Computed values

Q: What does DFT (PBEsol) give for an In-for-Ga substitution (site 3 of 3) in Ba2MgGa4Al3 intermetallic in C222, no. 21 (1 out of 12)?
A: The substitution energy is 0.21 eV.

Task: estimate the DFT (PBEsol) result for a vanadium-for-Po substitution in Rb2PoCl6 in I4/m, no. 87 (1 out of 4).
Answer: net magnetic moment of the simulation cell (spin only) 1.001 μB and highest spin magnetic moment among all atomic sites 0.989 μB

Task: estimate the PET-OMAD-S (machine-learned potential) result for a (11-20) slab of CaScB4 (calcium scandium boride) in P6/mmm, no. 191 (t_film = 9.5 Å).
Answer: surface energy 2.15 J/m2

Q: What does HLE17 give for Os substituting for Fe (site 2 of 3) in Fe6GaSi in P4/mmm (8.33% Os)?
A: The density of states within about 0.4 eV of the Fermi energy is 0.779 states/eV per atom, the spin polarization ratio near the Fermi energy is -58.54 %, the net magnetic moment of the simulation cell (spin only) is 27.42 μB and the highest spin magnetic moment among all atomic sites is 2.599 μB.